Simulation summary

HfTe5 (Cm) was studied in r²SCAN+rVV10 and r²SCAN (remark: signs depend on the cell's orientation), where its piezoelectric strain coefficient (d31) equals 7.5 pC/N, its piezoelectric strain coefficient (d32) equals -1.2 pC/N, its piezoelectric strain coefficient (d33) equals 5.4 pC/N and its piezoelectric strain coefficient (d35) equals -15.7 pC/N.

trigonal ordered MoSe0.5S1.5 (P3m1) was studied in r²SCAN+rVV10 and r²SCAN (remark: signs depend on the cell's orientation), where its piezoelectric strain coefficient (d15) equals -1.8 pC/N, its piezoelectric strain coefficient (d22) equals 0.0 pC/N, its piezoelectric strain coefficient (d31) equals 0.1 pC/N and its piezoelectric strain coefficient (d33) equals -2.6 pC/N.